DFT results

formula; space group; case; method; remark; result
alpha-Al2O3; R-3c; Hf on Al's site next to a vacancy of Al, charge +1, spin 3/2, about C1 symmetry, nucleus: O with 3 Al at 1.84 to 2.00 Å, 3.06 Å from the atom with the most spin; r2SCAN on HSE06 geometries; "the ground state is unsure; in a test radical the isotropic part was over 25% off the all-electron value"; "isotropic hyperfine interaction with the oxygen-17 nucleus -28.7 MHz; ¹⁷O dipolar hyperfine coupling T (A∥ = a_iso + 2T) -35.1 MHz"
monoclinic HfO2; P21/c; Lu on Hf's site next to Zr on Hf's site, charge 0, spin 1/2, about C1 symmetry, nucleus: O with 2 Hf at 2.11 to 2.21 Å and 1 Lu at 2.25 Å, with the most spin; DFT-HSE06; -; "isotropic hyperfine interaction with the oxygen-17 nucleus -43.7 MHz; ¹⁷O dipolar hyperfine coupling T (A∥ = a_iso + 2T) -120 MHz; nuclear quadrupole coupling constant of ¹⁷O -14.3 MHz; EFG asymmetry parameter η 0.09; integrated spin magnetization in the atom's Voronoi volume 0.803 electrons; site-projected net spin of s character (PAW sphere) 0.011 electrons"